Calculated properties

[Hf(C₂H₃O₂)(OH)₅]²⁻ anion in water, distorted pentagonal bipyramidal, singlet, ligand bound by 2 carboxyl O; ligand, in any protonation state: acetate | ωB97M-V/SMD//B3LYP-D4 with no outer waters | Wiberg bond order from Hf to the ligand's carboxyl O: 0.26 | lowest Wiberg bond order from Hf to hydroxide: 0.61 | highest Wiberg bond order from Hf to hydroxide: 0.67